Calculated properties

monoclinic (P21/c) ZrO2 with V on 12.5% of the cation sites and compensating vacancies on 3.12% of the cation sites (stress-free, one quasi-random Zr27V4O64 cell) was studied in LDA (remark: not checked against measurements), where its total energy relative to the ferroelectric orthorhombic phase (Pca21) equals -43.3 meV per formula unit.